{"compound": "quartz (SiO2)", "space_group": "#154", "system": "selenium dopant on an oxygen site (Se_O), charge -1, spin 1/2, about C1 symmetry, nucleus: Se with 2 Si at 2.15 to 2.43 Å, part of the defect, 2.43 Å from the atom with the most spin", "method": "DD-PBE0 on HSE06 geometries", "remark": "this charge is never the stable one; the isotropic part lacks core polarization", "isotropic ⁷⁷Se hyperfine coupling constant [MHz]": 229, "⁷⁷Se anisotropic HFCC A_dip (A∥ = A_iso + 2A_dip) [MHz]": 128}
{"compound": "InGaZnO4", "space_group": "P2/m", "system": "Se on O's site, Ga and Zn ordered in rows, charge +1, spin 1/2, on the O site with 2 Ga and 2 Zn at a mean 2.03 Å, about Cs symmetry, nucleus: Se with 2 Ga at 2.33 Å and 2 Zn at 2.35 to 2.51 Å, part of the defect and with the most spin", "method": "HSE06", "remark": "this charge is never the stable one; the isotropic part lacks core polarization; in a test radical the isotropic part was over 25% off the all-electron value", "isotropic ⁷⁷Se hyperfine coupling constant [MHz]": 79.5, "⁷⁷Se anisotropic HFCC A_dip (A∥ = A_iso + 2A_dip) [MHz]": 334}